Calculated properties

La₄Pt₄SbAs₃ [Imm2] was studied in DFT (r2SCAN) (remark: doubtful: the cell and its end members may not have kept one structure), where its energy of mixing from LaPtAs and LaPtSb in the P63/mmc structure equals 9.219 meV/atom.
Within DD-RSH-CAM, BaZnOTe [P6₃mc] is found to have a calculated smallest direct gap of 3.386 eV.
B19 NbPt was studied in DFT (r2SCAN), where its electron-phonon coupling constant λ equals 0.510 and its electrons' mean free path at 300 K equals 5.649 nm.
HfNi2Si2 [I4/mmm] was studied in MACE-MPA-0 (machine-learned potential) (remark: without LO-TO splitting), where its top optical phonon equals 482 cm-1.